Simulation summary

1. tetragonal IrRh$_2$Zn (100) (space group I$\bar{4}$m2, #119), slab thickness = 7.6 Å: TM workfunction 4.98 eV
2. monoclinic Pd$_5$Au (100) (space group C2/m, #12), slab thickness = 11.3 Å: DFT-r2SCAN surface energy σ 1.43 J/m^2
3. orthorhombic Hf$_3$ZrMo$_2$Si$_4$ (space group Amm2, #38): r²SCAN+SOC density of states N(E) averaged over approximately E$_F$ ± 0.4 eV 0.330 states/eV per atom, mixing enthalpy with respect to P4/mbm Hf$_2$MoSi$_2$ and P4/mbm Zr$_2$MoSi$_2$ 0.765 meV per atom
4. cubic PtIn$_2$ (space group Fm$\bar{3}$m, #225), tungsten atom occupying an indium lattice site, sublattice concentration 1/16: DFT-PBEsol density of states N(E) averaged over approximately E$_F$ ± 0.4 eV 0.484 states/eV per atom
5. trigonal Sr$_3$Ga$_3$Si$_2$SbO$_{14}$ (space group P321, #150), indium atom occupying a gallium lattice site, sublattice concentration 1/6: SevenNet-0 (machine-learned potential) substitution energy 1.14 eV
6. tetragonal U$_2$Rh$_2$In (space group P4/mbm, #127), platinum atom occupying a rhodium lattice site, with 25% platinum: DFT-PBEsol density of states N(E) averaged over approximately E$_F$ ± 0.4 eV 2.296 states/eV per atom, spin polarization around the Fermi energy 52.87 %, total magnetization of the cell 5.582 μ_B, highest spin moment of any atom 1.325 μ_B
7. 1T-hafnium disulfide, zinc atom occupying a hafnium lattice site, sublattice concentration 1/9: MACE-MPA-0+D3(BJ) (machine-learned potential) substitution energy 4.93 eV
8. tetragonal Ba$_2$VS$_4$ (space group I4/mmm, #139): MACE-MPA-0 (machine-learned potential) (remark: without LO-TO splitting) highest-frequency Γ mode without LO–TO splitting 253 1/cm
9. SrMg5Pd2 (space group Immm), (010) surface, 4.1 Å film: SevenNet-0 (machine-learned potential) surface energy σ 0.64 J/m^2
10. monoclinic Hf$_3$S$_2$Se$_2$Te$_2$ (space group C2, #5): r²SCAN+D3(BJ) volume per atom 26.8 Å^3/atom
11. tetragonal AgHg$_2$AlS$_4$ (space group I$\bar{4}$2m, #121): PET-OMat-S (machine-learned potential) ΔH$_f$ -0.44 eV atom⁻¹
12. InSnBi (space group F-43m): DFT-r2SCAN a 7.397 Å, density 7.261 g/cm³, mean NN distance 3.203 Å, mean bond length at the Bi site for 4-fold coordination 3.203 Å
13. orthorhombic CuSbSnS$_4$ (space group Imma, #74), lead atom occupying an antimony lattice site, sublattice concentration 1/4: DFT-PBEsol substitution energy 0.03 eV
14. orthorhombic LaPdAgAl$_2$ (space group Cmme, #67), lead atom occupying an aluminum lattice site (5-fold site), sublattice concentration 1/12: BEEF-vdW density of states N(E) averaged over approximately E$_F$ ± 0.4 eV 0.665 states/eV per atom
15. orthorhombic SrMg$_2$Ti$_2$O$_7$ (space group Imm2, #44), neutral oxygen self-interstitial, calculated in a cell of 24 atoms: DFT-r2SCAN largest displacement of a host atom 0.951 Å
16. MgRuAs (space group P-62m), neutral Ru vacancy, 54-atom cell: DFT-HSE06 density of states N(E) averaged over approximately E$_F$ ± 0.4 eV 0.357 states/eV per atom